Simulation summary

Compound, Case, Theory, Remark, "ΔQ relative to W self-diffusion (ΔE_m − E_b, vacancy mechanism, E_b > 0 for attraction) [eV]"
magnesium in place of an tungsten atom in amorphous WSi2, site average, DFT-r2SCAN, not checked against measurements; a learned potential made the glass; only 2 sites gave a value; sites were chosen for an easy hop of the host's atom, -2.08